First-principles data

According to r²SCAN+rVV10 with HSE06 band edges, Fm-3m Au(111)/Pnma TlAgTe(001) (remark: this method failed a lab check: a barrier's change between two metals on one substrate) has a φBn of 0.37 eV and a φBp of 0.50 eV.

According to r²SCAN+rVV10 with HSE06 band edges, R-3m PtCoO2(0001)/P63/mmc CaIn2P2(0001) (remark: this method failed a lab check: a barrier's change between two metals on one substrate) has a φBn of 1.08 eV and a φBp of 0.06 eV.

According to r²SCAN+rVV10 with HSE06 band edges, P63/mmc Ti2AlC(0001) on Fm-3m Be2C(111) (remark: this method failed a lab check: a barrier's change between two metals on one substrate) has a φBn of 1.10 eV and a φBp of 0.81 eV.

According to r²SCAN with HSE06 band edges, Rh2Ge on BP(001) (remark: this method failed a lab check: a barrier's change between two contacts on one III–V crystal; this method failed a lab check: a barrier's change between two nitrides or other such compounds on Si or Ge) has a φBn of 1.45 eV and a φBp of 0.50 eV.

According to r²SCAN+rVV10 with HSE06 band edges, I4/m Ti5Te4(100)/Cm ScAl3N4(010) [wurtzite (11-20)] (remark: this method failed a lab check: a barrier's change between two metals on one substrate) has a φBn of 2.13 eV and a φBp of 2.91 eV.

At the r²SCAN with HSE06 band edges level, a Ta2AlC/Ge(111) Schottky junction (remark: this method failed its lab check) shows a φBn of 0.43 eV and a φBp of 0.22 eV.

At the r²SCAN with hybrid band edges level, amorphous Er0.5Si0.5O1.07N0.46 on GaN (remark: a learned potential made the glass; this method failed a lab check: barrier for electrons; 4f levels left out) shows a conduction band offset (Er0.5Si0.5O1.07N0.46 relative to GaN) of 2.121 eV.

According to r²SCAN+rVV10 with HSE06 band edges, Pnma PdSi(011)/P212121 BaSiO3(001) (remark: this method failed a lab check: a barrier's change between two metals on one substrate) has a φBn of 1.61 eV and a φBp of 4.84 eV.